DFT results

Lu3SeP2 in Immm was studied in r2SCAN meta-GGA (remark: without LO-TO splitting), where its ω_max(Γ) equals 322 1/cm.

Within EAM (force field), Ta4NiCo in I422 (uniaxial strain ε = +1% along [001]) (remark: without LO-TO splitting) is found to have an ω_max(Γ) of 295 1/cm.

Within r2SCAN meta-GGA, Ni3Co4Ge2 in P-3m1 (remark: doubtful; without LO-TO splitting) is found to have an ω_max(Γ) of 273 1/cm.

LaAgZnSb2 in P3m1 was studied in SOGGA (remark: without LO-TO splitting), where its ω_max(Γ) equals 174 1/cm.

Within r2SCAN meta-GGA, Zr6Cr3NiIr2 in Cmmm (remark: without LO-TO splitting) is found to have an ω_max(Γ) of 226 1/cm.

Within r2SCAN meta-GGA, Cu2CdGeS2Se2 in Fmm2 (remark: without LO-TO splitting) is found to have an ω_max(Γ) of 340 1/cm.

MgCdZn2O4 in P3m1 was studied in DFT (PBEsol) (remark: without LO-TO splitting), where its ω_max(Γ) equals 582 1/cm.

tetragonal CHN (1.5 GPa) was studied in r²SCAN+D3(BJ) (remark: without LO-TO splitting), where its ω_max(Γ) equals 3192 1/cm.

SrGeSSe in P4/mmm was studied in PET-OMat-S (machine-learned potential) (remark: without LO-TO splitting), where its ω_max(Γ) equals 257 1/cm.

Ba2Sn3O8 in C2/m (biaxially strained by +1.5% in the (001) plane, cell otherwise fixed) was studied in DFT (PBEsol) (remark: without LO-TO splitting), where its ω_max(Γ) equals 577 1/cm.

Within MACE-MPA-0 (machine-learned potential), HgAlSe in P-6m2 (remark: without LO-TO splitting) is found to have an ω_max(Γ) of 366 1/cm.

Lu2Ni2Ga in Immm was studied in r2SCAN meta-GGA (remark: without LO-TO splitting), where its ω_max(Γ) equals 226 1/cm.

Within DFT-LDA, K2PbSnSb2 in P3m1 (at the lattice parameters of K2PbSnAs2) (remark: without LO-TO splitting) is found to have an ω_max(Γ) of 203 1/cm.

Within r²SCAN+D3(BJ), AuAsCO in P2_1/m (at the lattice parameters of AgAsCO) (remark: without LO-TO splitting) is found to have an ω_max(Γ) of 1991 1/cm.

MoRu7 in Fmm2 was studied in GFN1-xTB (tight binding) (remark: without LO-TO splitting), where its ω_max(Γ) equals 199 1/cm.

PbRhCl6 in R-3m was studied in SevenNet-l3i5 (machine-learned potential) (remark: doubtful: it relaxed to a cell whose proportions differ from the given one's by over 8%; without LO-TO splitting), where its ω_max(Γ) equals 300 1/cm.

Within DFT (PBEsol), NbCr2C2 in R-3m (remark: without LO-TO splitting) is found to have an ω_max(Γ) of 628 1/cm.

Within HSE06 hybrid DFT, ilmenite-type sodium manganese trichloride (biaxial ε∥ = +1.5%, (11-20) plane) (remark: without LO-TO splitting) is found to have an ω_max(Γ) of 233 1/cm.

Within HSE06 hybrid DFT, Zn2Ge in Fm-3m (remark: without LO-TO splitting) is found to have an ω_max(Γ) of 157 1/cm.

Within DFT (PBEsol), CaAg2GeS4 in I222 (+1.5% strain along the [100] axis, no transverse cell relaxation) (remark: without LO-TO splitting) is found to have an ω_max(Γ) of 377 1/cm.

IrSF in P3m1 (2 GPa) was studied in vdW-DF-C09 (remark: without LO-TO splitting), where its ω_max(Γ) equals 472 1/cm.

Within PET-OMAD-S (machine-learned potential), Ag3Pd in Pm-3m (at the lattice parameters of Ag3Cu) (remark: without LO-TO splitting) is found to have an ω_max(Γ) of 209 1/cm.

Within PET-OMat-S (machine-learned potential), GaAlPBi in P3m1 (remark: without LO-TO splitting) is found to have an ω_max(Γ) of 345 1/cm.

AuGaSSe in I2_12_12_1 was studied in r2SCAN meta-GGA (remark: without LO-TO splitting), where its ω_max(Γ) equals 340 1/cm.

Within DFT (PBEsol), CaAl2P2 in R-3m (remark: without LO-TO splitting) is found to have an ω_max(Γ) of 442 1/cm.

Within r2SCAN meta-GGA, MgHg2ZnTe4 in Pmm2 (remark: without LO-TO splitting) is found to have an ω_max(Γ) of 250 1/cm.

cubic perovskite BaNbO3 in Pm-3m was studied in DFT (PBEsol) (remark: without LO-TO splitting), where its ω_max(Γ) equals 542 1/cm.

Within r2SCAN meta-GGA, Ga3AlN4 in Cm (remark: without LO-TO splitting) is found to have an ω_max(Γ) of 832 1/cm.

Within DFT (PBEsol), FrGaTe2 in P6_3/mmc (remark: without LO-TO splitting) is found to have an ω_max(Γ) of 179 1/cm.

Within DFT (PBEsol), Ni2Cu3Al3 in P-62m (remark: without LO-TO splitting) is found to have an ω_max(Γ) of 379 1/cm.

Within r2SCAN meta-GGA, Al6P2AsSb3 in P3m1 (biaxial ε∥ = -3%, (11-20) plane) (remark: without LO-TO splitting) is found to have an ω_max(Γ) of 461 1/cm.

Within DFT (PBEsol), Ti4CoPd in Cmmm (remark: without LO-TO splitting) is found to have an ω_max(Γ) of 323 1/cm.